Simulation summary

Ti6Ta2CN7 (R-3m) | r2SCAN | ΔH_f: -1.67 eV/atom
Gd2SiB (Amm2) | r2SCAN | ΔH_f: -0.56 eV/atom
Sr4AsN4 (C2) | r2SCAN+rVV10 | ΔH_f: -0.83 eV/atom
GeSi2As3 (C2/m) | r2SCAN+rVV10 | ΔH_f: -0.10 eV/atom
Ca2PbH (P4/nmm) | LDA | ΔH_f: -0.62 eV/atom
BiInWO6 (Pna2_1) | r2SCAN | ΔH_f: -1.94 eV/atom
Hf3Zr4TiO16 (I-4m2) | r2SCAN | ΔH_f: -3.67 eV/atom
Al2SbAs (I-42d) | r2SCAN+rVV10 | ΔH_f: -0.40 eV/atom